Calculated properties

We ran r2SCAN on B6Co2Lu5 [R-3m] and found that its formation energy per atom is -0.56 eV/atom.

We ran r2SCAN on cubic perovskite caesium calcium fluoride [Pm-3m] and found that its formation energy per atom is -3.75 eV/atom.

We ran r²SCAN+U on CuF6Tl [R-3] and found that its formation energy per atom is -1.79 eV/atom.

We ran r2SCAN on langasite-type calcium tantalum gallium silicate and found that its formation energy per atom is -2.90 eV/atom.

When LiCr2Mo3O12 [P-1] is calculated with r²SCAN+U, the formation energy per atom is -2.08 eV/atom.

We ran r2SCAN on AgK2Se4V [Fddd] and found that its formation energy per atom is -1.01 eV/atom.

When GeMgNa2Te4 [C2] is calculated with r²SCAN+rVV10, the formation energy per atom is -0.70 eV/atom.

When Ru2Ta3V [Cmmm] is calculated with r2SCAN, the formation energy per atom is -0.39 eV/atom.

We ran r2SCAN on GdO4V2 [I41/amd] and found that its formation energy per atom is -2.92 eV/atom.

We ran r²SCAN+rVV10 on Ac5GaTe4 [I4/m] and found that its formation energy per atom is -1.58 eV/atom.

When Ca6InZn2 [Immm] is calculated with r²SCAN+rVV10, the formation energy per atom is -0.26 eV/atom.

We ran r²SCAN+U on double perovskite La2MnO6Ti and found that its formation energy per atom is -3.39 eV/atom.

We ran r2SCAN on Y4ZnGa3 [Imm2] and found that its formation energy per atom is -0.66 eV/atom.

In experiments on MgWO4 (P2/c), the formation enthalpy is -345.2 kcal/mol (298 K). We ran r2SCAN on wolframite-type MgWO4 [P2/c] and found that its formation energy per atom is -2.65 eV/atom.

We ran r2SCAN on magnesium orthogermanate [Fd-3m] and found that its formation energy per atom is -2.58 eV/atom.

When AlGeO5Y [Pbam] is calculated with r2SCAN, the formation energy per atom is -3.02 eV/atom.